Crystal & Symmetry & System & Method & Remark & Result \\
\hline
ZnSrBaSeO$_6$ & F$\bar{4}$3m, cubic & - & BLYP+D3(BJ) & - & energy of formation -1.88 eV/atom \\
BiIn$_2$Ti$_5$ & I4/mmm, tetragonal & - & HSE & - & density of states within about 0.4 eV of the Fermi level 0.584 states/eV per atom \\
PbSnRu & Ima2, orthorhombic & - & HSE & - & energy of formation 0.02 eV/atom \\
ZnCuAs & P$\bar{3}$m1, trigonal & - & MVS & - & computed band gap 0.00 eV \\
CuAgBa$_2$ & R3m, rhombohedral & - & PET-OMat-S (machine-learned potential) & - & bulk modulus 10 GPa \\
double perovskite CeNaCs$_2$Cl$_6$ & - & Ba$_{\mathrm{Cs}}$, site fraction 1/8 & GGA-PBEsol & - & lattice constant a 10.84 Å; mean distance from the doped site to its 12 nearest neighbours 3.565 Å; change in volume per atom -0.471 % \\
PtMn$_3$(311) surface & Pm$\bar{3}$m, cubic & thickness t = 6.5 Å & HSEsol & doubtful: the result may owe much to the strain of another method's geometry & density of states within about 0.2 eV of the Fermi level 0.341 states/eV per atom; spin polarisation near the Fermi level -23.91 %; largest spin moment on one atom 4.380 μB \\
PdPt$_2$Te$_3$Se$_3$ & P31m, trigonal & - & LDA & - & density of states within about 0.4 eV of the Fermi level 0.356 states/eV per atom \\
MnK$_2$Cl$_4$Br$_2$(101) surface & I4/mmm, tetragonal & thickness t = 11.3 Å & GGA-PBEsol & - & net moment 0.33 μB/atom \\
Ta3Si5C8 & P3m1 & - & PET-OMAD-S (machine-learned potential) & - & elastic constant C44 52.87 GPa; Poisson's ratio (Hill average) 0.303 \\
CrTi$_3$C$_4$ & R$\bar{3}$m, rhombohedral & - & r²SCAN & - & density of states within about 0.4 eV of the Fermi level 0.314 states/eV per atom; spin polarisation near the Fermi level 50.65 %; largest spin moment on one atom 1.840 μB \\
Ca2TiNi3As4 & C222 & Sn substituting for As (site 2 of 3), 1 in 12 & r²SCAN & - & density of states within about 0.4 eV of the Fermi level 0.454 states/eV per atom \\
Ga$_3$Fe$_2$(0001) surface & P$\bar{3}$m1, trigonal & thickness t = 9.8 Å & GGA-PBEsol & - & surface energy 1.84 J/m2 \\
RuMo$_4$Nb$_5$(110) surface & P4/mmm, tetragonal & thickness t = 6.8 Å & HSE & - & computed band gap 0.00 eV \\
Mn$_2$ScC$_2$ & Fddd, orthorhombic & - & SG4 & - & density of states within about 0.4 eV of the Fermi level 0.708 states/eV per atom \\
Sc4Ir3 & R-3m & Nb substituting for Sc (7-fold site), 1 in 16 & GGA-PBEsol & - & density of states within about 0.4 eV of the Fermi level 0.495 states/eV per atom \\